Formula, Symmetry, Case, Theory, Remark, Result
tetragonal Be3 Pd1 Te4, "P42/mmc, No. 131", -, r²SCAN+rVV10, -, shear modulus 21 GPa; tensile modulus 57 GPa
tetragonal Hg1 S4 Tl2, "I-4, No. 82", "wavelength: 940, thickness: 800, diameter: 10, bias: 2.8, gap: HSE06, bands: hse06, shift: -0.25", "a photodiode's simulation (drift-diffusion from r²SCAN+rVV10 and HSE06, with an input set by hand)", with an input set by hand, PD bandwidth 26.12 GHz; quantum efficiency at a wavelength of 940 nm 99 %; efficiency-bandwidth product 25.73 GHz; saturation photocurrent density 8218.4 A/cm²
orthorhombic manganese silicon nitride (MnSiN2), "Pna21, No. 33", -, "r²SCAN, with HSE06's ε∞", -, static dielectric constant 9.8
orthorhombic N2 O1 Zr6 (110), "Pnnm, No. 58", -, r2SCAN, -, surface formation energy 2.01 J m⁻²
Tl2ZrSe3, P21/m, (100) surface, r2SCAN, -, surface formation energy 0.14 J m⁻²
rhombohedral Br1 I1 K2 Na2 Sb2 Sn2, "R3m, No. 160", -, HSE06+D3, -, E_form -0.86 eV per atom
tetragonal Cd5 Li6 Sb4 Sn1, "I-4, No. 82", -, r²SCAN+rVV10, -, atomic volume 23.2 Å^3/atom
orthorhombic Se4 Sn2 Zr1 (110), "Pbam, No. 55", -, r2SCAN, -, surface formation energy 0.06 J m⁻²
rhombohedral Al6 Cu3 Lu2 Zn8, "R-3m, No. 166", -, r2SCAN, -, shear modulus 71 GPa; tensile modulus 175 GPa
orthorhombic Be1 S2 Zn1 (100), "Pmn21, No. 31", -, r2SCAN, -, VBM depth below vacuum 6.54 eV
cubic Li4 Sb3 Si1 (211), "Im-3m, No. 229", -, r2SCAN, perhaps lowered by a distortion, surface formation energy 0.09 J m⁻²
rhombohedral Al3 Ga9 O17, "R3m, No. 160", -, r2SCAN, -, atomic volume 11.6 Å^3/atom